First-principles data

Compound & Symmetry & System & Method & Remark & Result \\
\hline
Ge8Se7S & P-1 & Vac(S) & r2SCAN+rVV10 with HSE06 band edges & further charges may be stable & zero-phonon line for hole capture in charge state -1 0.81 eV; lattice relaxation energy for hole capture by the -1 charge state 0.43 eV; mean energy of the phonons coupled to hole capture by a centre of charge -1 11 meV; lower bound on the Huang–Rhys factor S for hole capture in charge state -1 39.7; classical barrier height E_b for nonradiative h⁺ capture at q = -1 0.09 eV; PL peak position for radiative hole capture by the -1 charge state 0.39 eV \\
Ca5FeSi6O18(001) slab & P-1 & terminated by Si over 2 O, from the bulk band edges & DFT-HSE06 & - & IP 5.9 eV \\
SrCaSn2O6(100) slab & Pmn2_1 & terminated by SrCaO2 over 2 O, from the bulk band edges & DFT-r2SCAN & - & IP 4.7 eV \\
In6MoO12 & R-3 & (11-20) surface, ending in In over O, O, In and O, from the bulk band edges & DFT-HSE06 & - & IP 6.7 eV \\